Relaxed structures from a DFT study of a P vacancy near the interface of Al2O3 on In-terminated InP(001)

They can include metastable forms and reference structures, such as a clean host or a free molecule. Learned potentials proposed many of the starting structures, and made any amorphous part.

A periodic cell (Al58H2In56O98P47, charge -3), relaxed in HSE06:
261
Lattice="11.8136 0 0 0 11.8136 0 0.3338 0.4991 31.6408" pbc="T T T"
In 6.44 5.741 0.024
In 0.48 0.102 0.147
O 7.914 10.847 0.106
In 8.986 3.112 0.218
In 11.447 6.388 0.227
In 2.745 3.345 0.274
In 6.107 0.041 0.471
In 2.929 9.108 1.016
In 8.948 9.278 1.001
P 4.513 4.785 1.52
P 7.424 1.793 1.737
P 10.293 4.692 1.735
P 1.53 1.716 1.827
P 7.316 7.528 1.768
P 1.345 7.455 1.878
P 4.549 10.655 2.047
P 10.645 10.819 1.972
In 5.863 3.297 3.151
In 3.067 6.085 3.237
In 8.988 0.394 3.35
In 11.828 3.193 3.252
In 8.829 6.15 3.312
In 2.967 0.343 3.425
In 5.978 9.018 3.409
In 11.835 9.1 3.443
P 1.595 4.616 4.653
P 7.317 4.675 4.689
P 7.519 10.569 4.729
P 4.552 1.774 4.761
P 10.408 7.503 4.808
P 4.401 7.623 4.794
P 10.312 1.936 4.885
P 1.531 10.612 4.85
In 6.044 0.26 6.228
In 11.821 0.352 6.249
In 2.989 3.184 6.227
In 5.955 6.163 6.232
In 8.941 9.029 6.235
In 2.955 9.094 6.328
In 9.013 3.726 6.438
In 11.683 5.654 6.379
P 7.516 1.8 7.633
P 1.448 7.513 7.626
P 4.476 4.666 7.701
P 7.542 7.496 7.738
P 4.514 10.596 7.695
P 10.391 10.576 7.684
P 1.425 1.86 7.761
In 9.115 5.534 8.915
In 11.666 3.738 9.019
In 2.935 0.268 9.113
In 8.944 0.308 9.133
In 5.963 3.147 9.136
In 2.998 6.176 9.138
In 11.831 9.003 9.118
In 6.038 9.065 9.116
P 10.323 7.455 10.512
P 4.461 1.684 10.619
P 10.476 1.803 10.553
P 4.522 7.621 10.617
P 1.476 10.55 10.588
P 7.484 10.573 10.605
P 7.398 4.628 10.652
P 1.59 4.724 10.69
In 5.994 0.235 12.046
In 8.934 3.164 12.033
In 8.947 9.006 11.994
In 2.967 9.068 12.007
In 11.826 0.244 12.052
In 3.016 3.191 12.071
In 5.98 6.135 12.102
In 11.864 6.174 12.083
P 4.466 10.534 13.455
P 10.345 10.52 13.549
P 1.5 1.75 13.557
P 7.462 1.733 13.553
P 4.496 4.639 13.591
P 10.4 4.639 13.586
P 1.523 7.649 13.612
P 7.505 7.583 13.608
In 5.988 9.147 14.92
In 3.027 12.044 14.875
In 8.913 0.242 15.001
In 5.963 3.159 15.039
In 2.992 6.101 15.003
In 11.837 3.182 15.099
In 8.959 6.061 15.11
In 11.765 9.042 15.063
P 4.63 1.467 16.437
P 4.602 7.568 16.418
P 1.408 10.731 16.371
P 7.274 10.741 16.45
P 10.391 1.63 16.601
P 7.439 4.567 16.622
P 1.553 4.678 16.565
P 10.491 7.444 16.704
In 2.948 9.086 17.42
In 8.799 9.087 17.506
In 3.031 2.925 17.631
In 6.31 6.414 17.935
In 0.297 0.451 18.131
In 8.829 2.954 18.114
In 6.032 0.337 18.408
In 0.438 6.142 18.4
O 1.492 7.911 18.372
O 7.293 8.075 18.595
O 1.494 2.02 18.778
O 7.747 1.387 19.137
O 4.397 3.29 19.162
H 9.599 3.971 19.285
O 2.69 10.096 19.305
O 8.622 10.193 19.346
O 3.35 5.959 19.684
Al 1.314 8.967 19.744
O 4.318 0.646 19.764
O 5.625 10.21 19.821
O 0.658 4.585 19.899
Al 7.128 9.264 19.901
Al 4.566 4.793 20
O 6.039 5.797 19.956
O 11.434 9.338 20.022
O 11.498 11.783 20.062
Al 1.093 2.911 20.229
Al 10.086 10.627 20.31
Al 3.973 10.809 20.313
O 11.689 6.933 20.637
Al 4.348 2.204 20.736
Al 7.929 1.403 20.941
O 11.39 2.449 21.018
O 6.219 2.165 21.124
Al 3.044 6.774 21.15
O 2.239 8.299 21.111
O 2.558 2.911 21.232
O 9.495 0.43 21.324
Al 0.393 5.479 21.382
O 7.131 8.201 21.376
Al 6.16 6.687 21.522
Al 10.947 8.322 21.507
O 4.715 3.991 21.591
O 9.543 9.52 21.599
O 8.502 3.039 21.697
Al 11.348 0.765 21.764
O 3.152 10.63 21.986
Al 10.227 3.232 22.139
Al 6.659 3.653 22.122
O 2.059 5.62 22.134
O 4.502 6.883 22.138
O 7.274 11.947 22.135
O 4.243 1.153 22.345
O 10.876 4.87 22.4
O 1.203 0.882 22.548
O 6.878 5.419 22.548
Al 3.021 4.054 22.591
O 9.831 7.371 22.642
Al 2.129 9.238 22.625
Al 8.438 8.547 22.671
O 0.313 9.03 22.696
Al 5.92 1.055 22.804
Al 8.923 11.503 22.996
Al 2.821 12.119 22.994
O 10.82 11.44 23.182
O 10.932 2.301 23.47
O 6.463 2.653 23.566
Al 10.198 6.002 23.654
O 1.57 3.7 23.772
O 2.853 8.086 23.785
O 8.504 9.964 23.842
O 4.101 4.732 23.874
Al 0.978 2.016 23.956
Al 3.776 6.544 23.977
O 7.569 7.692 24.021
Al 11.736 10.207 23.979
O 8.79 1.09 24.148
Al 7.172 6.004 24.247
O 1.752 10.313 24.234
O 2.744 1.208 24.543
O 8.873 5.184 24.45
O 6.112 0.413 24.576
O 11.664 6.332 24.61
Al 7.287 1.714 24.785
Al 1.134 5.08 24.875
O 5.269 6.84 24.861
Al 10.231 1.645 25.121
Al 2.359 8.952 25.248
Al 8.133 8.95 25.283
O 12.017 1.405 25.419
Al 4.978 4.549 25.398
O 6.72 4.754 25.416
O 2.564 5.94 25.384
O 10.959 9.562 25.416
O 6.318 9.564 25.576
O 9.408 7.583 25.761
Al 8.456 4.131 25.916
Al 11.319 7.754 25.888
O 10.162 3.329 25.993
Al 3.643 1.391 26.072
O 4.558 2.96 26.129
Al 5.367 8.164 26.058
Al 6.04 11.241 26.062
O 7.787 2.489 26.217
O 1.203 8.304 26.376
O 3.687 8.742 26.36
O 9.683 0.464 26.493
O 0.998 4.272 26.457
O 4.528 11.811 26.729
O 8.549 9.728 26.875
Al 10.231 10.522 26.893
Al 0.71 0.976 27.013
O 4.456 5.324 27.01
Al 2.573 5.085 27.159
O 11.06 6.544 27.227
O 6.526 7.453 27.237
O 2.351 1.436 27.312
Al 11.373 3.595 27.263
Al 9.295 6.654 27.256
O 12.026 11.176 27.256
O 8.601 5.063 27.446
O 6.897 12.09 27.404
Al 8.385 1.295 27.599
Al 2.556 8.085 27.756
Al 4.772 3.64 27.898
O 11.486 1.991 28.043
O 1.878 6.428 28.117
Al 7.615 8.88 28.242
Al 5.524 6.332 28.274
O 3.039 3.792 28.362
O 10.776 9.439 28.417
O 4.117 7.541 28.532
O 4.849 2.064 28.612
O 6.117 4.631 28.638
Al 12.043 6.139 28.608
O 6.028 9.685 28.584
Al 5.362 12.158 28.553
O 8.486 2.693 28.724
O 8.804 7.5 28.66
O 11.65 4.43 28.831
Al 0.372 10.376 28.797
Al 7.845 4.268 28.931
O 1.965 9.527 28.851
Al 3.03 1.922 28.96
O 9.197 12.16 29.045
O 3.665 11.935 29.328
Al 10.656 1.234 29.452
Al 5.138 8.558 29.561
Al 9.962 8.439 29.688
O 8.428 9.578 29.716
O 11.413 7.119 29.845
O 6.093 7.104 29.917
O 11.761 11.706 29.927
Al 2.997 10.502 29.976
Al 8.038 11.238 30.009
O 6.431 12.029 30.034
O 1.675 2.128 30.109
Al 0.546 3.49 30.207
O 8.104 4.845 30.62
O 10.863 2.515 30.727
O 4.139 9.366 30.706
H 4.172 2.997 30.837
O 1.28 4.737 31.187
O 10.359 8.549 31.421
O 2.091 10.834 31.425

A periodic cell (Al58H2In56O98P47, charge -3), relaxed in HSE06:
261
Lattice="11.8136 0 0 0 11.8136 0 0.3338 0.4991 31.6408" pbc="T T T"
In 6.4 5.756 0.041
In 0.474 0.152 0.135
O 7.874 10.851 0.111
In 8.962 3.126 0.214
In 11.43 6.404 0.224
In 2.719 3.381 0.294
In 6.077 0.059 0.468
In 2.918 9.129 1.018
In 8.927 9.292 0.997
P 4.447 4.831 1.566
P 7.381 1.825 1.728
P 10.275 4.706 1.731
P 7.295 7.535 1.766
P 1.492 1.772 1.857
P 1.32 7.485 1.872
P 10.609 10.888 1.921
P 4.521 10.686 2.054
In 5.819 3.326 3.151
In 8.948 0.428 3.328
In 11.792 3.251 3.3
In 2.969 6.107 3.312
In 8.804 6.142 3.303
In 2.936 0.382 3.425
In 5.952 9.029 3.395
In 11.828 9.193 3.37
P 7.3 4.667 4.693
P 10.338 7.651 4.688
P 7.476 10.612 4.698
P 4.489 1.829 4.774
P 1.437 4.717 4.81
P 4.394 7.628 4.793
P 1.519 10.636 4.844
P 10.291 1.929 4.896
In 5.962 0.245 6.199
In 8.867 9.066 6.227
In 11.801 0.34 6.271
In 2.943 3.243 6.273
In 5.974 6.193 6.251
In 2.993 9.142 6.308
In 8.801 3.47 6.447
In 11.627 6.136 6.412
P 7.428 1.656 7.693
P 4.512 4.656 7.707
P 7.598 7.466 7.728
P 1.555 7.613 7.689
P 10.401 10.539 7.682
P 4.522 10.589 7.715
P 1.437 1.821 7.781
In 9.68 5.302 8.463
In 2.979 0.262 9.147
In 6.066 9.002 9.079
In 8.939 0.204 9.158
In 6.031 3.183 9.185
In 3.027 6.13 9.155
In 11.85 9.011 9.178
In 11.685 3.388 9.268
P 7.657 4.702 10.439
P 10.358 7.374 10.447
P 4.52 1.681 10.632
P 4.571 7.561 10.615
P 1.538 10.53 10.62
P 7.488 10.487 10.623
P 10.441 1.604 10.694
P 1.62 4.655 10.698
In 6.03 0.195 12.049
In 8.929 3.172 12.003
In 6.13 6.046 11.989
In 8.998 8.911 11.965
In 3.026 9.012 12.01
In 3.071 3.163 12.099
In 11.889 6.147 12.059
In 11.887 11.947 12.153
P 7.497 1.708 13.541
P 4.596 4.62 13.549
P 4.503 10.496 13.459
P 1.548 1.716 13.578
P 10.435 4.601 13.572
P 7.541 7.524 13.593
P 1.564 7.6 13.603
P 10.364 10.423 13.575
In 6.034 9.098 14.904
In 3.065 11.998 14.888
In 5.997 3.12 15.036
In 3.068 6.064 14.966
In 8.945 12.016 14.985
In 11.864 3.152 15.094
In 8.992 6.016 15.098
In 11.805 8.97 15.081
P 4.658 1.436 16.443
P 4.635 7.541 16.417
P 1.431 10.693 16.372
P 7.304 10.706 16.438
P 1.607 4.65 16.532
P 10.416 1.596 16.591
P 7.467 4.533 16.621
P 10.511 7.392 16.715
In 2.975 9.054 17.425
In 8.827 9.057 17.506
In 3.051 2.892 17.626
In 6.342 6.385 17.93
In 0.319 0.424 18.128
In 8.851 2.917 18.105
In 6.046 0.306 18.407
In 0.483 6.104 18.363
O 1.506 7.889 18.371
O 7.313 8.053 18.593
O 1.5 2.008 18.776
O 7.75 1.367 19.137
O 4.401 3.282 19.163
H 9.623 3.919 19.287
O 2.695 10.076 19.303
O 8.629 10.181 19.338
O 3.346 5.952 19.683
Al 1.311 8.945 19.739
O 4.321 0.637 19.766
O 5.631 10.203 19.806
O 0.658 4.581 19.889
Al 7.136 9.252 19.889
Al 4.564 4.788 19.996
O 6.038 5.791 19.954
O 11.433 9.333 20.013
O 11.5 11.779 20.061
Al 1.095 2.905 20.222
Al 10.087 10.623 20.305
Al 3.973 10.8 20.308
O 11.703 6.941 20.648
Al 4.35 2.197 20.733
Al 7.928 1.401 20.939
O 11.394 2.446 21.019
O 6.219 2.162 21.122
Al 3.042 6.771 21.148
O 2.242 8.298 21.113
O 2.558 2.909 21.23
O 9.495 0.429 21.321
Al 0.394 5.479 21.374
O 7.13 8.199 21.371
Al 6.158 6.685 21.517
Al 10.947 8.321 21.506
O 4.715 3.99 21.591
O 9.544 9.521 21.599
O 8.5 3.038 21.693
Al 11.348 0.76 21.756
O 3.152 10.632 21.984
Al 10.226 3.23 22.132
Al 6.656 3.653 22.117
O 2.059 5.616 22.132
O 4.5 6.884 22.136
O 7.273 11.949 22.137
O 4.242 1.156 22.348
O 10.875 4.869 22.391
O 1.199 0.883 22.549
O 6.877 5.42 22.545
Al 3.02 4.052 22.59
O 9.825 7.372 22.642
Al 2.126 9.242 22.622
Al 8.434 8.549 22.668
O 0.311 9.037 22.694
Al 5.919 1.057 22.804
Al 8.921 11.506 22.994
Al 2.818 12.121 22.994
O 10.816 11.445 23.182
O 10.926 2.311 23.474
O 6.463 2.656 23.564
Al 10.196 5.999 23.645
O 1.566 3.702 23.772
O 2.848 8.091 23.785
O 8.497 9.967 23.839
O 4.095 4.738 23.873
Al 0.97 2.02 23.954
Al 3.768 6.548 23.97
O 7.556 7.696 24.017
Al 11.733 10.213 23.978
O 8.787 1.091 24.151
Al 7.177 6.005 24.24
O 1.749 10.319 24.233
O 8.871 5.188 24.449
O 2.738 1.215 24.543
O 6.108 0.419 24.58
O 11.656 6.336 24.608
Al 7.284 1.718 24.785
Al 1.127 5.084 24.871
O 5.252 6.84 24.869
Al 10.224 1.655 25.122
Al 2.351 8.957 25.246
Al 8.12 8.957 25.28
O 12.008 1.415 25.419
Al 4.968 4.577 25.403
O 6.713 4.766 25.417
O 2.555 5.945 25.382
O 10.949 9.569 25.413
O 6.304 9.572 25.578
O 9.393 7.594 25.762
Al 8.447 4.14 25.919
Al 11.306 7.761 25.883
O 10.15 3.338 25.997
Al 3.632 1.409 26.072
O 4.544 2.983 26.134
Al 5.354 8.17 26.058
Al 6.03 11.251 26.067
O 7.777 2.497 26.217
O 1.191 8.313 26.374
O 3.675 8.753 26.364
O 9.674 0.477 26.501
O 0.986 4.283 26.457
O 4.519 11.832 26.734
O 8.535 9.74 26.872
Al 10.219 10.531 26.888
Al 0.699 0.988 27.014
O 4.44 5.343 27.018
Al 2.557 5.1 27.158
O 11.045 6.557 27.226
O 6.507 7.466 27.247
O 12.017 11.185 27.25
O 2.338 1.453 27.313
Al 11.363 3.607 27.263
Al 9.28 6.667 27.258
O 8.587 5.076 27.449
O 6.886 12.102 27.41
Al 8.371 1.31 27.604
Al 2.541 8.101 27.759
Al 4.755 3.658 27.901
O 11.477 2.005 28.045
O 1.863 6.443 28.117
Al 7.601 8.895 28.241
Al 5.503 6.348 28.284
O 3.021 3.808 28.367
O 10.761 9.454 28.417
O 4.098 7.559 28.542
O 4.833 2.085 28.621
O 6.099 4.648 28.644
Al 12.028 6.155 28.607
O 6.017 9.699 28.591
Al 5.344 12.179 28.552
O 8.467 2.711 28.728
O 8.789 7.514 28.661
O 11.635 4.445 28.83
Al 0.358 10.392 28.793
Al 7.825 4.286 28.935
O 1.949 9.543 28.857
Al 3.013 1.941 28.961
O 9.178 12.18 29.057
O 3.645 11.956 29.328
Al 10.642 1.248 29.451
Al 5.121 8.577 29.567
Al 9.947 8.455 29.687
O 8.416 9.594 29.716
O 11.396 7.135 29.843
O 6.066 7.117 29.931
O 11.755 11.726 29.919
Al 2.976 10.526 29.982
Al 8.013 11.252 30.01
O 6.408 12.048 30.033
O 1.662 2.149 30.122
Al 0.529 3.513 30.208
O 8.072 4.862 30.629
O 10.849 2.533 30.727
O 4.122 9.391 30.709
H 4.153 3.033 30.863
O 1.255 4.764 31.188
O 10.344 8.565 31.421
O 2.08 10.871 31.436

A periodic cell (Al58H2In56O98P47, net moment 1 μB), relaxed in HSE06:
261
Lattice="11.8136 0 0 0 11.8136 0 0.3338 0.4991 31.6408" pbc="T T T"
In 6.436 5.739 0.017
In 0.508 0.157 0.09
O 7.892 10.853 0.11
In 8.992 3.098 0.166
In 11.47 6.365 0.193
In 2.743 3.344 0.264
In 6.093 0.059 0.45
In 2.937 9.122 0.995
In 8.951 9.289 0.953
P 4.531 4.771 1.584
P 7.437 1.805 1.727
P 10.294 4.684 1.717
P 7.34 7.517 1.776
P 1.516 1.746 1.851
P 1.352 7.456 1.856
P 10.643 10.85 1.95
P 4.552 10.668 2.045
In 11.809 3.231 3.24
In 5.926 3.297 3.171
In 3.051 6.101 3.222
In 8.982 0.417 3.313
In 8.848 6.12 3.278
In 2.972 0.361 3.388
In 5.989 9.022 3.361
In 0.046 9.127 3.359
P 4.55 1.794 4.747
P 1.542 4.659 4.712
P 7.513 10.597 4.696
P 7.405 4.666 4.777
P 4.41 7.628 4.763
P 10.382 7.568 4.754
P 1.541 10.61 4.811
P 10.322 1.958 4.915
In 6.019 0.253 6.174
In 11.792 0.285 6.188
In 3.036 3.237 6.197
In 5.93 6.168 6.191
In 8.925 9.085 6.19
In 11.848 6.069 6.285
In 3.006 9.134 6.264
In 8.907 3.496 6.536
P 1.565 1.696 7.641
P 7.445 1.716 7.709
P 4.506 4.662 7.701
P 1.543 7.619 7.686
P 7.47 7.58 7.654
P 4.553 10.578 7.679
P 10.397 10.557 7.677
In 9.002 5.779 8.747
In 8.906 0.201 9.13
In 3.035 6.152 9.124
In 6.003 9.054 9.149
In 3.025 0.182 9.153
In 5.951 3.152 9.186
In 11.832 9.032 9.151
In 0.262 3.003 9.328
P 10.327 7.415 10.451
P 4.46 1.681 10.64
P 10.38 1.682 10.636
P 1.547 4.708 10.639
P 7.479 4.666 10.56
P 4.511 7.587 10.629
P 1.492 10.542 10.607
P 7.462 10.533 10.63
In 8.927 8.946 11.996
In 2.969 9.04 12.043
In 5.99 0.225 12.085
In 3.005 3.176 12.103
In 8.911 3.219 12.076
In 6.021 6.117 12.088
In 11.809 6.14 12.101
In 11.864 11.994 12.146
P 7.464 1.736 13.541
P 4.463 10.518 13.459
P 10.333 10.468 13.534
P 1.496 1.749 13.576
P 4.505 4.639 13.553
P 10.398 4.625 13.611
P 1.502 7.607 13.582
P 7.505 7.552 13.61
In 5.996 9.139 14.934
In 3.035 12.032 14.901
In 2.999 6.091 15.009
In 8.915 12.041 15.004
In 5.948 3.149 15.054
In 11.768 9.012 15.086
In 11.836 3.173 15.154
In 8.956 6.055 15.153
P 4.631 1.456 16.441
P 4.601 7.563 16.407
P 1.405 10.718 16.357
P 7.279 10.736 16.438
P 10.388 1.605 16.599
P 7.424 4.559 16.619
P 1.565 4.676 16.569
P 10.494 7.435 16.712
In 2.958 9.087 17.43
In 8.805 9.087 17.521
In 3.033 2.912 17.653
In 6.304 6.412 17.952
In 8.818 2.932 18.125
In 0.302 0.43 18.152
In 6.029 0.32 18.45
O 1.48 7.932 18.352
In 0.486 6.14 18.451
O 7.276 8.088 18.578
O 1.479 2.019 18.768
O 7.743 1.375 19.135
O 4.4 3.299 19.155
H 9.61 3.979 19.245
O 2.685 10.108 19.289
O 8.613 10.202 19.334
O 3.324 5.963 19.674
Al 1.304 8.979 19.74
O 4.301 0.659 19.75
O 5.627 10.241 19.793
O 0.654 4.574 19.9
O 6.018 5.807 19.95
Al 7.123 9.27 19.903
Al 4.545 4.8 20.004
O 11.419 9.335 20.002
O 11.492 11.782 20.065
Al 1.085 2.898 20.236
Al 10.075 10.633 20.316
Al 3.959 10.823 20.315
O 11.692 6.924 20.612
Al 4.346 2.21 20.746
Al 7.921 1.403 20.952
O 11.376 2.447 21.01
O 6.214 2.167 21.116
O 2.233 8.306 21.097
O 2.555 2.91 21.227
Al 3.033 6.778 21.15
O 9.486 0.425 21.323
Al 0.388 5.474 21.388
O 7.117 8.207 21.367
Al 6.152 6.691 21.526
Al 10.937 8.317 21.493
O 4.705 3.993 21.588
O 9.53 9.509 21.583
O 8.496 3.04 21.687
Al 11.335 0.773 21.782
O 3.142 10.631 21.974
Al 10.218 3.234 22.137
Al 6.654 3.653 22.12
O 2.051 5.621 22.13
O 4.493 6.882 22.132
O 7.264 11.949 22.141
O 4.239 1.144 22.34
O 10.871 4.869 22.397
O 1.198 0.886 22.546
O 6.873 5.42 22.541
Al 3.014 4.055 22.595
O 9.825 7.366 22.629
Al 2.12 9.238 22.619
Al 8.432 8.546 22.668
O 0.303 9.03 22.679
Al 5.912 1.053 22.818
Al 8.911 11.509 23.006
Al 2.812 12.115 22.995
O 10.807 11.439 23.183
O 10.924 2.291 23.459
O 6.457 2.655 23.565
Al 10.194 6.004 23.651
O 1.562 3.704 23.77
O 2.844 8.085 23.779
O 8.501 9.964 23.839
O 4.094 4.735 23.873
Al 0.976 2.02 23.954
Al 3.769 6.546 23.976
O 7.559 7.693 24.015
Al 11.728 10.204 23.97
O 8.779 1.096 24.159
Al 7.175 6.002 24.24
O 1.746 10.314 24.221
O 8.871 5.185 24.448
O 2.741 1.21 24.543
O 6.103 0.423 24.591
O 11.66 6.34 24.605
Al 7.277 1.727 24.796
Al 1.13 5.087 24.874
O 5.26 6.834 24.868
Al 10.226 1.649 25.12
Al 2.356 8.955 25.242
Al 8.129 8.954 25.282
O 12.011 1.421 25.419
Al 4.973 4.567 25.399
O 6.717 4.759 25.416
O 2.562 5.942 25.388
O 10.955 9.566 25.414
O 6.317 9.57 25.588
O 9.397 7.59 25.758
Al 8.451 4.137 25.914
Al 11.314 7.761 25.878
O 10.153 3.331 25.995
Al 3.643 1.4 26.066
O 4.551 2.974 26.139
Al 5.364 8.165 26.054
Al 6.04 11.247 26.073
O 7.775 2.498 26.236
O 1.2 8.312 26.377
O 3.684 8.748 26.358
O 9.684 0.477 26.505
O 0.992 4.284 26.461
O 4.532 11.83 26.75
O 8.549 9.733 26.883
Al 10.228 10.528 26.886
Al 0.708 0.984 27.006
O 4.45 5.332 27.023
Al 2.568 5.093 27.155
O 11.049 6.552 27.218
O 2.348 1.443 27.312
Al 11.369 3.603 27.258
Al 9.284 6.662 27.25
O 6.516 7.466 27.255
O 12.02 11.185 27.253
O 8.597 5.068 27.447
O 6.897 12.096 27.423
Al 8.383 1.306 27.603
Al 2.555 8.095 27.749
Al 4.766 3.653 27.901
O 11.504 2.006 28.056
O 1.88 6.437 28.119
Al 7.622 8.884 28.247
Al 5.511 6.339 28.276
O 3.027 3.8 28.377
O 10.776 9.445 28.425
O 4.113 7.558 28.543
Al 5.354 12.181 28.547
O 4.847 2.086 28.638
Al 12.042 6.151 28.581
O 6.052 9.699 28.625
O 6.114 4.641 28.652
O 8.804 7.5 28.667
O 8.511 2.702 28.753
O 11.649 4.442 28.834
Al 0.371 10.385 28.787
Al 3.029 1.93 28.944
Al 7.841 4.276 28.921
O 1.961 9.539 28.858
O 9.187 12.162 29.056
O 3.658 11.955 29.336
Al 10.643 1.242 29.436
Al 5.137 8.568 29.566
Al 9.97 8.437 29.684
O 8.441 9.572 29.746
O 11.416 7.115 29.837
O 6.071 7.103 29.946
O 11.766 11.725 29.924
Al 2.991 10.517 29.969
Al 8.019 11.233 29.997
O 6.42 12.05 30.04
O 1.708 2.154 30.153
Al 0.556 3.51 30.191
O 8.092 4.849 30.632
O 10.884 2.515 30.735
O 4.136 9.384 30.712
H 4.245 3.039 30.891
O 1.273 4.746 31.215
O 10.376 8.532 31.431
O 2.1 10.863 31.437
